First-principles data

DFT-r2SCAN predicts that Sc$_6$Ge$_2$PTe$_3$ (C2/m) has a (ρλ)_max (worst transport axis) of 41.9 ×10⁻¹⁶ Ω m².
DFT-r2SCAN predicts that CeNi$_2$Sb$_2$ (P4/nmm) has a (ρλ)_max (worst transport axis) of 36.0 ×10⁻¹⁶ Ω m².
DFT-r2SCAN gives Ba2SrCaPd (P4/mmm) a (ρλ)_max (worst transport axis) of 33.7 ×10⁻¹⁶ Ω m².
DFT-r2SCAN predicts that Co$_4$RhAl$_5$ (P4/mmm) has a (ρλ)_max (worst transport axis) of 51.3 ×10⁻¹⁶ Ω m².
DFT-r2SCAN gives La$_2$RhSn$_4$ (Amm2) a (ρλ)_max (worst transport axis) of 52.3 ×10⁻¹⁶ Ω m².
DFT-r2SCAN gives ordered Hf$_{2.5}$Ti$_{2.5}$Si$_3$ (Amm2) a (ρλ)_max (worst transport axis) of 30.3 ×10⁻¹⁶ Ω m².
r2SCAN+U predicts that CoRh$_2$IrO$_8$ (P2/m) has a (ρλ)_max (worst transport axis) of 33.4 ×10⁻¹⁶ Ω m² and a charge-current spin polarization P$_j$ of -29 %.
DFT-r2SCAN predicts that Ag$_2$In$_3$Sn$_4$ (C2/m) has a (ρλ)_max (worst transport axis) of 14.9 ×10⁻¹⁶ Ω m².